DFT results

rev-vdW-DF2 predicts that bond scission in CH2NH* to give CH2* and NH* on the N-terminated ε-TaN(10-11) slab has a C–N distance in the transition state, breaking bond of 2.16 Å, an imaginary frequency of the transition state (magnitude, rigid slab) of 427 cm⁻¹, a transition-state net Bader charge of the adsorbate of -1.30 e and a ΔE_ZPE‡ for the forward reaction of -0.12 eV.
rev-vdW-DF2 gives dissociation of adsorbed CH2N into CH2* and N* on Si-terminated NiSi2(111) a C–N distance in the transition state, breaking bond of 2.60 Å, an imaginary frequency of the transition state (magnitude, rigid slab) of 140 cm⁻¹, a transition-state net Bader charge of the adsorbate of -2.47 e and a ΔE_ZPE‡ for the forward reaction of -0.10 eV.
rev-vdW-DF2 predicts that the CH2N(CH2)CHCH* → CH2NCH2* + C2H2* reaction on nickel-terminated δ-Ni2Si(100) (axes b < a < c) has a C–N distance in the transition state, breaking bond of 2.31 Å, an imaginary frequency of the transition state (magnitude, rigid slab) of 179 cm⁻¹, a transition-state net Bader charge of the adsorbate of -0.58 e and a ΔE_ZPE‡ for the forward reaction of -0.16 eV.
rev-vdW-DF2 gives CH3NH* dissociation to CH3* + NH* on NbSi2(10-12)-Si (remark: the surface itself rearranges) a C–N distance in the transition state, breaking bond of 2.10 Å, an imaginary frequency of the transition state (magnitude, rigid slab) of 595 cm⁻¹, a transition-state net Bader charge of the adsorbate of -0.96 e and a ΔE_ZPE‡ for the forward reaction of -0.16 eV.